DFT results

At the DFT-r2SCAN level, an interstitial copper atom (Cu_{i}) in HoNi2Al5 (Immm, #71) (remark: 4f moments left out) shows a binding energy of one added Cu atom of -1.15 eV, a volume that one added Cu atom takes up of 13.3 Å³ and a change of the cell's net moment with one Cu atom added of 0.00 μB.
According to r²SCAN+U, Mn16Si15O44(PO4) (P1, #1) has an energy of formation of -2.6 eV per atom.
At the DFT-r2SCAN level, TaIr3Al2 (P4/mmm, #123) shows an energy of formation of -1.0 eV per atom.
According to r²SCAN+rVV10, the neutral selenium vacancy (VSe) in Na2Sn2Se3 (I213, #199) (Se-rich growth conditions) has a defect formation energy of 2.3 eV.
At the r²SCAN+rVV10, against HSE06's band edges level, cadmium incorporated on the indium sublattice (CdIn) in In2Se5 (C2/m, #12) shows a defect's deepest level, from the nearer band edge of 0.28 eV, a defect's acceptor level, above the valence-band top of 0.28 eV, a defect's classical barrier to capture of 1.14 eV and a peak energy of the acceptor's emission of 1.02 eV.
According to DFT-r2SCAN, ScRuAl (Cmcm) has a largest atomic moment of 0.57 μB, a magnetisation of 0.11 T, a size of the spin polarisation at Fermi level of 5 % and a lead of parallel spins over the best other order of 5 meV per magnetic atom.
At the DFT-r2SCAN level, Ba3Ir2O7 (I4/mmm, #139) shows an energy of formation of -2.0 eV per atom.
According to the study of doping limits (r²SCAN, against HSE06's band edges), TlIn5S6 (P21/m, #11) has a n-type doping limit below the conduction-band bottom of 0.07 eV and a p-type doping limit above the valence-band top of 0.46 eV.
At the HSE06+D3 level, CsLaZnTe3 (Cmcm) shows an energy of formation of -1.3 eV per atom.
According to DFT-r2SCAN, LaPt5 (20-21) (P6/mmm, #191) has a work function of 4.3 eV.
At the r²SCAN+rVV10 level, the (001) surface of Cu2ZnSnS4 (I-42m) (remark: may be polar) shows a surface energy of 1.3 J/m².
At the r²SCANh level, strontium azide (Sr(N3)2) (Fddd, #70) shows a computed band gap of 4.9 eV.
According to DFT-HSE06, the neutral oxygen vacancy (VO) in Sc2Ti2O7 (C2/m, #12) has a change of the net moment by a vacancy of 0.00 μB.
According to DFT-r2SCAN, La7Ir5 (C2/m, #12) has a density of 9.57 g/cm³, an energy above competing phases of 9 meV/atom, a cohesive energy of 6.01 eV/atom and a states at Fermi level of 0.60 per eV per atom.
According to r²SCAN+rVV10, InRe4C14O14I3 (110) (C2/c, #15) has a surface energy of 0.1 J/m².
At the r²SCAN+U level, the neutral oxygen vacancy (VO) in Li2NiMnTi2O8 (C2/m, #12) shows a change of the net moment by a vacancy of 2 μB.